First-principles data

Formula	Space group	Method	u_rms(Br) along a at 298 K [Å]	b-axis RMS displacement of Br at 298 K [Å]	u_rms of Br along c at 298 K [Å]
orthorhombic ZnNa2Br4	Pnma	r2SCAN+rVV10	0.177	0.178	0.158